Computed values

Within r2SCAN, substitutional Zn on the Tl site (3-fold site) in LaTl₂P₂S₇ (C2/m) (Zn doping level: 25%) is found to have a length of lattice vector a of 21.29 Å, a b-axis length of 6.812 Å, a c-axis lattice parameter of 9.688 Å, an average distance from the dopant site to its 3 nearest neighbors of 2.233 Å and a relative change in mean atomic volume of 4.413 %.

Within PBEsol, Mn₂Fe₂Co (I4/mmm) is found to have a length of lattice vector a of 2.764 Å and a c-axis lattice parameter of 14.21 Å.

MgPt₂Al (I4/mmm) was studied in r2SCAN, where its length of lattice vector a equals 4.094 Å and its c-axis lattice parameter equals 7.042 Å.

Within r2SCAN, substitutional O on the N site in LaRh₂B₂N (I4/mmm) (1-in-5 replacement) is found to have a length of lattice vector a of 3.901 Å, a c-axis lattice parameter of 9.925 Å, an average distance from the dopant site to its 2 nearest neighbors of 1.540 Å and a relative change in mean atomic volume of 0.059 %.

La3Pd4Ga4 (Immm) was studied in PBEsol, where its length of lattice vector a equals 3.982 Å, its b-axis length equals 4.417 Å, its c-axis lattice parameter equals 25.95 Å, its calculated density equals 8.159 g/cm^3, its mean distance to the closest neighbouring atom equals 2.706 Å and its mean Pd–neighbor distance (3 nearest neighbors) equals 2.529 Å.

C substituting for S in Y5SnS4 (I4/m) (1 in 12) was studied in r2SCAN, where its length of lattice vector a equals 8.948 Å, its c-axis lattice parameter equals 5.699 Å, its average distance from the dopant site to its 6 nearest neighbors equals 2.560 Å and its relative change in mean atomic volume equals -0.972 %.

Within r2SCAN, pyrite-type MgSe₂ is found to have a length of lattice vector a of 6.464 Å.

Within PBEsol, a (001)-oriented slab of Ni₅SnAs₂ (with a thickness of about 11 Å, orientation given in the ordered crystal's own axes) is found to have a length of lattice vector a of 3.684 Å, a b-axis length of 5.159 Å, a mean distance to the closest neighbouring atom of 2.365 Å and an out-of-plane distance between the outermost atoms of 10.14 Å.

Within r2SCAN, CaIn₂PbBr₆ (R3) is found to have a length of lattice vector a of 8.030 Å and a c-axis lattice parameter of 19.85 Å.

ZnPVO5 (C2/c) was studied in HSE06, where its length of lattice vector a equals 7.287 Å, its b-axis length equals 8.079 Å and its c-axis lattice parameter equals 7.085 Å.

β-BiFeO3 (Pnma) was studied in PBEsol (remark: not the ground state), where its length of lattice vector a equals 5.534 Å, its b-axis length equals 7.639 Å, its c-axis lattice parameter equals 5.373 Å, its calculated density equals 9.149 g/cm^3, its mean distance to the closest neighbouring atom equals 2.042 Å and its shortest interatomic distance d_min equals 1.959 Å. As measured, BiFeO3 (R3c) has a density of 8.39 g/cm³ (polycrystal, X-ray).

Within r2SCAN, substitutional Li on the Cu site (next to 3 Ag and 9 Cu) in Co₂AgCu (P3m1) (Li doping level: 16.7%) is found to have a length of lattice vector a of 2.623 Å, a c-axis lattice parameter of 25.74 Å, an average distance from the dopant site to its 12 nearest neighbors of 2.665 Å and a relative change in mean atomic volume of 0.623 %.

Within r2SCAN, Ti₂V₂AlN₃ (P6₃/mmc) is found to have a length of lattice vector a of 2.935 Å and a c-axis lattice parameter of 22.84 Å.

Within HSE06, Sc₃GaAlN₅ (Imm2) is found to have a length of lattice vector a of 3.074 Å, a b-axis length of 4.410 Å, a c-axis lattice parameter of 15.34 Å, a calculated density of 4.818 g/cm^3, a mean distance to the closest neighbouring atom of 2.137 Å and a shortest interatomic distance d_min of 2.099 Å.

Within r2SCAN, substitutional Ge on the Al site in IrCoPtAl (P4mm) (Ge doping level: 12.5%) is found to have a length of lattice vector a of 2.810 Å, a c-axis lattice parameter of 6.901 Å, an average distance from the dopant site to its 12 nearest neighbors of 2.681 Å and a relative change in mean atomic volume of 0.555 %.

Within r2SCAN, ordered Sn₀.₅Ge₆.₅C (Cm) is found to have a length of lattice vector a of 6.730 Å, a b-axis length of 3.886 Å and a c-axis lattice parameter of 25.61 Å.